YbAg₂Si₂ [No. 139] by r²SCAN -> ε1 at 633 nm 1.0, imaginary part of the dielectric constant at a wavelength of 633 nm 13
V4NiAuC2 [P-6m2] by r²SCAN -> plasma frequency 3.42 eV, root-mean-square Fermi velocity 2.87 ×10⁵ m/s, ρ0λ product 13.4 ×10⁻¹⁶ Ω m², plasma frequency along the direction where it is lowest 3.27 eV, maximum plasma frequency 3.49 eV, ρ0λ along the best axis 11.9 ×10⁻¹⁶ Ω m²
NaTl₂AgI₄ [No. 10] by r2SCAN+rVV10 -> electron effective mass 0.40 m₀
Cu₂SnS₃ (dicopper tin trisulfide) [No. 36] by r²SCAN -> single-crystal elastic constant C44 23.1 GPa, single-crystal elastic constant C55 24.3 GPa, single-crystal elastic constant C66 27.7 GPa
Ni₅PdAl₆ [No. 65] by r²SCAN -> imaginary dielectric function ε2 (interband only) at 0.5 eV 15, imaginary dielectric function ε2 (interband only) at 0.75 eV 4.3, imaginary dielectric function ε2 (interband only) at 1 eV 2.1, imaginary dielectric function ε2 (interband only) at 1.25 eV 3.0, imaginary dielectric function ε2 (interband only) at 1.5 eV 3.9, imaginary dielectric function ε2 (interband only) at 2 eV 5.6
LaMg₁₀Ag₂ [No. 69] by r²SCAN -> formation energy -0.13 eV per atom
LaNi4Al6 [P-6m2] by r²SCAN -> La 5d partial density of states at the Fermi level per eV per La atom 0.78, La 4f partial density of states at the Fermi level per eV per La atom 0.082, Ni 3d partial density of states at the Fermi level per eV per Ni atom 0.49, Al 3p partial density of states at the Fermi level per eV per Al atom 0.30
WMoMn2P4 [P-6m2] by r²SCAN -> average Bader charge of W 0.99 e, average Bader charge of Mo 0.86 e, average Bader charge of Mn 0.84 e, average Bader charge of P -0.88 e
CsNb₄Br₁₁ [No. 51] by r2SCAN+rVV10 -> single-crystal elastic constant C11 81.8 GPa, single-crystal elastic constant C12 23.8 GPa, single-crystal elastic constant C13 16.7 GPa, single-crystal elastic constant C22 77.5 GPa, single-crystal elastic constant C23 9.4 GPa, single-crystal elastic constant C33 32.4 GPa
Sc₂Cu₇ [No. 166] by r²SCAN -> Bader volume averaged over Sc sites 11.6 Å3, Bader volume averaged over Cu sites 14.7 Å3
Ca4Pd2Au5 [P2/m] by r²SCAN -> plasma frequency 4.68 eV, root-mean-square Fermi velocity 7.89 ×10⁵ m/s, ρ0λ product 18.5 ×10⁻¹⁶ Ω m², plasma frequency along the direction where it is lowest 4.19 eV, maximum plasma frequency 5.15 eV, ρ0λ along the best axis 14.6 ×10⁻¹⁶ Ω m²
Cs2SnTe4 [Pnma] by r2SCAN+rVV10 -> calculated band gap 0.86 eV
ScPd₈Sb₂ [No. 12] by r²SCAN -> average interband ε₂ between 800 and 2500 nm 45
TiPd₂ [No. 71] by r²SCAN -> single-crystal elastic constant C44 82.2 GPa, single-crystal elastic constant C55 63.2 GPa, single-crystal elastic constant C66 102 GPa
TlPb₂NpCl₈ [No. 10] by r2SCAN+U -> magnitude of the Np spin magnetic moment with spin-orbit coupling 3.57 Bohr magnetons, total spin magnetic moment with spin-orbit coupling 3.88 μB per formula unit
YPtGa₂Al₄ [No. 123] by r²SCAN -> volume-normalised absorption cross-section of a small spherical particle in water over 400–700 nm 13 μm²/μm³, volume-normalised absorption cross-section of a small spherical particle in water over 700–1350 nm 5.0 μm²/μm³